First-principles data

RbMnTe2 (I-4m2) (+1.5% (001) biaxial strain) was studied in DFT-PBEsol, where its magnetic moment equals 1.0 μB/atom.
Within TPSS, Pb3ZrHf2O9 (Pm) is found to have an electron effective mass of 0.33 m_e.
A two-dimensional (2D) nanosheet of GeMoTe3 was studied in HSEsol, where its magnetic moment equals 0.6 μB/atom.
TiVGe2Si2 (F222) ([001]–[100] shear strain: +1.12%) was studied in DFT (LDA), where its density of states within about 0.2 eV of the Fermi level equals 0.355 states/eV per atom.